* Ga12AgY3 (P4/mmm), neutral Ag_{Y} (site 2 of 2), 32-atom host supercell: DFT-PBEsol average DOS within approximately ±0.4 eV of the Fermi level 0.367 states/eV per atom
* Pd2Sr2Ba (Cmc21): r2SCAN+D3(BJ)-ATM average DOS within approximately ±0.2 eV of the Fermi level 0.443 states/eV per atom
* Si2SeS (C2): HISS calculated band gap Eg 1.0 eV
* Ca3Au8Sn3 (P-1), neutral O interstitial, 28-atom cell, from the pure elements: DFT-PBEsol formation enthalpy -2.1 eV
* WMoBa6O12 (R-3): DFT (r2SCAN) elastic stiffness c44 17.16 GPa, formation energy referenced to the R-3 phases of Ba3MoO6 and Ba3WO6 0.934 meV atom⁻¹, isotropic Poisson ratio (VRH) 0.382, longitudinal sound speed in the polycrystalline material 4.483 km s⁻¹, polycrystalline shear wave velocity 1.960 km s⁻¹, elastic Debye temperature θD 249.4 K
* SrPb2O2Cl2 (C2/m), sheet, 1 layer: DFT (LDA) ionisation energy 6.4 eV
* Hf3Zr2MnGaSb2 (Amm2): DFT (r2SCAN) atomic volume 21 A^3/atom
* Mo3W3TaN7 (Cm), neutral V_{W} (site 1 of 3), 42-atom host supercell: DFT-PBEsol average DOS within approximately ±0.4 eV of the Fermi level 0.405 states/eV per atom
* TaTi2ZrN4 (P2/m), C_{N} (next to 2 Ta, 3 Ti and 1 Zr), 1 of 16 replaced: hybrid DFT (HSE06) substitutional energy 0.8 eV
* Ga2Y2Mg(100) surface (P4/mbm), 14.6 Å thick film: DFT (r2SCAN) average DOS within approximately ±0.2 eV of the Fermi level 0.726 states/eV per atom
* Ni3Cu2Ti (Imm2): SevenNet-l3i5 (machine-learned potential) atomic volume 12 A^3/atom
* PdHfSb(010) surface (Pnma), 8.7 Å thick film: MS-PBEl (remark: doubtful: it includes the strain energy of another functional's geometry) specific surface energy 1.2 J m⁻²